DFT results

NiCuZn [P4mm] was studied in r2SCAN meta-GGA, where its total magnetic moment per atom equals 0.00 μB/atom. Cs3BiCl6 [Fm-3m] was studied in r²SCAN+rVV10, where its total magnetic moment per atom equals 0.00 μB/atom. Within r2SCAN meta-GGA, Si5N7 [P-3] is found to have a total magnetic moment per atom of 0.00 μB/atom. Ca2LaP2 [P-3m1] was studied in optB86b-vdW, where its total magnetic moment per atom equals 0.00 μB/atom. SrDyTlPb [P4mm] was studied in r2SCAN meta-GGA (remark: 4f moments left out), where its total magnetic moment per atom equals 0.00 μB/atom. Within r²SCAN+rVV10, RbClF2 [R-3m] is found to have a total magnetic moment per atom of 0.00 μB/atom. Within r²SCAN+U, LuCrF6 [R-3] is found to have a total magnetic moment per atom of 0.00 μB/atom. Ca2Zn6Ge3 [P-62m] was studied in r2SCAN meta-GGA, where its total magnetic moment per atom equals 0.00 μB/atom.